Calculated properties

Task: estimate the HSE06 result for RbCaBrI2 (P2_1/m).
Answer: computed lowest direct bandgap 5.000 eV

Q: What does SevenNet-0 (machine-learned potential) give for a (001) slab of Au2Cu (I4/mmm) (11.4 Å film)?
A: The surface energy per unit area is 0.71 J m-2.

Task: estimate the SOGGA result for Si at the Ge position (Si_Ge) in La10Ge3As3 (P-62m) (1 in 6) (remark: doubtful: it includes the strain energy of another functional's geometry).
Answer: substitution energy 0.36 eV

Task: estimate the r2SCAN result for Ge at the P position (Ge_P) in Li5PS (P4/mmm) (1 in 8) (remark: doubtful).
Answer: total spin magnetic moment of the cell 0.259 μB and maximum atom-resolved spin moment 0.064 μB